First-principles data

Rb2HfBr4I2 [C2/m] by PBEsol (remark: doubtful) => conduction-band effective mass 1.30 m₀
CsRbK2Br4 [P2/m] by HSE06 => conduction-band effective mass 0.39 m₀
Mg3Al2O6 [R3m, rhombohedral] by GAM => conduction-band effective mass 0.37 m₀
SrCu2Te2 [P-3m1, trigonal] by r2SCAN (remark: doubtful) => conduction-band effective mass 0.20 m₀
Al3PAs2 [Imm2, orthorhombic] by TASK (remark: doubtful) => conduction-band effective mass 0.31 m₀
K4Se3S [P3m1, trigonal] by PBEsol => conduction-band effective mass 0.48 m₀
ScInN2 [R-3m, rhombohedral] by SCAN => conduction-band effective mass 0.46 m₀
Fr2Cs3RbH6 [Cm, monoclinic] by r2SCAN (remark: doubtful) => conduction-band effective mass 0.45 m₀
LiAgCaPbBr6 [R3] by r2SCAN => conduction-band effective mass 0.97 m₀
Cs2NaIrCl6 [Fm-3m] by LDA => conduction-band effective mass 0.61 m₀
Ag2GeTe2O [Cmc21, orthorhombic] by HSEsol => conduction-band effective mass 0.21 m₀
Li2BaCaSb2 [P-3m1, trigonal] by MS1 => conduction-band effective mass 0.40 m₀
Al5As4Sb [I-4, tetragonal] by BLYP (remark: doubtful) => conduction-band effective mass 0.34 m₀
Mg2Sn3S3Se2 [R-3m, rhombohedral] by r2SCAN (remark: doubtful: the gap is so narrow that the bands may be inverted) => conduction-band effective mass 0.32 m₀
Ag2CdSiSe4 [I-42m] by PBEsol => conduction-band effective mass 0.06 m₀
RbCrS2 [R3m, rhombohedral] by MS-PBEl => conduction-band effective mass 0.62 m₀